First-principles data

According to r²SCAN+rVV10, In2 Pd1 Se4 (Imma) has a ΔH_f of -0.5 eV/atom. At the r²SCAN+rVV10 level, RuVO5 (Pnma) shows a ΔH_f of -1.7 eV/atom. At the r²SCAN+rVV10 level, O6 Tl2 W1 (Pbcn) shows a ΔH_f of -1.5 eV/atom. At the r²SCAN+rVV10 level, Bi1 Ga1 O2 (P21/c) shows a ΔH_f of -1.4 eV/atom.